Computed values

Compound & Space group & Method & Remark & Fermi velocity averaged over the Fermi surface [10⁵ m/s] \\
\hline
Heusler ErAg2In & - & r2SCAN & doubtful & 1.890 \\
tetragonal Fe2GeSi & P4/mmm & PBEsol & doubtful & 2.427 \\
tetragonal Zr2PdGa & P4/mmm & LDA & doubtful & 3.783 \\
tetragonal Zr3Au & P4/mmm & PBEsol & doubtful & 2.847 \\